compound & symmetry & case & theory & remark & result \\
\hline
TaZrHf$_2$S$_8$ & Cm & - & rVV10 & - & density of states within about 0.4 eV of the Fermi level 0.304 states/eV per atom \\
PtSrRa$_2$O$_6$ & Fm$\bar{3}$m & Lu$_{\mathrm{Ra}}$ defect, site fraction 1/8 & HSE06 & doubtful: the cell isn't fully relaxed & density of states within about 0.4 eV of the Fermi level 0.467 states/eV per atom \\
Cu$_2$MgSrSi$_2$ & P$\bar{3}$m1 & neutral Cu$_{\mathrm{Mg}}$ defect, supercell of 24 atoms & r2SCAN & - & mean outward shift of the defect site's first shell of neighbours -0.051 Å; largest shift of a host atom 0.074 Å \\
Cd$_2$SeTe & Pmc2$_1$ & Sb$_{\mathrm{Se}}$ defect, site fraction 1/8 & HSE06 & - & substitution energy 2.3 eV \\
Al$_4$ZrHf & F$\bar{4}$3m & Sc$_{\mathrm{Zr}}$ defect, site fraction 1/4 & LAK & - & density of states within about 0.4 eV of the Fermi level 0.331 states/eV per atom \\
4H-SiC & P6$_3$mc & Fe$_{\mathrm{Si}}$ defect (site 2 of 2), site fraction 1/16 & PBEsol & - & substitution energy 3.5 eV \\
Nb3Au & Pm-3n & As substituting for Nb, 1 in 24 & PET-MAD-S 1.6 (machine-learned potential) & - & substitution energy -0.5 eV \\
BaLaAu2Sn2 & P-3m1 & (11-20) surface, 4.8 Å film & HSE06 & doubtful: it includes the strain energy of another functional's geometry & surface energy 0.8 J/m² \\